Calculated properties

BEEF-vdW run on Nb₈Ni(100) slab (#139), 9.6 Å thick finished: WF = 3.88 eV
HSE06 run on Ti₂TaZn₆(101̄0) slab (#191), 18.9 Å thick finished: WF = 4.59 eV
r²SCAN run on ZrMo₄, (100) thin film, approx. thickness: 7 Å, orientation: {210} (parent cubic basis), substitution: Cr for outermost Mo finished: WF = 4.46 eV
PBEsol run on PtSTe(001) slab (#11), 13.4 Å thick finished: WF = 4.72 eV
r²SCAN run on HfTiSSe₃, vanadium atom occupying a Ti lattice site in a sheet, 1/6 substitution finished: WF = 5.87 eV
r²SCAN run on Nb₅Al₃(101) slab (#140), 11.3 Å thick finished: WF = 4.09 eV
r2SCAN+rVV10 run on Ir2PtNiAl4 (P4mm), (110) surface, 4.2 Å film finished: WF = 5.05 eV
HSE06 run on Sc₂ZnAl₃(101̄0) slab (#194), 9.2 Å thick finished: WF = 3.56 eV